Computed values

r2SCAN+rVV10 predicts that Cs2BaCl4 (#55) has an electron band mass of 0.55 m₀.